WC gives the (110) surface plane of Rh-Pd compound RhPd8 (I4/mmm) (thickness t = 11.6 Å) a density of states N(E) averaged over approximately EF ± 0.2 eV of 2.272 states/eV per atom.

r2SCAN+D3(BJ)-ATM predicts that the (010) surface plane of Ca-Ir-Ag compound Ca6IrAg5 (Cmmm) (thickness t = 7.6 Å) (remark: doubtful) has a density of states N(E) averaged over approximately EF ± 0.2 eV of 0.534 states/eV per atom.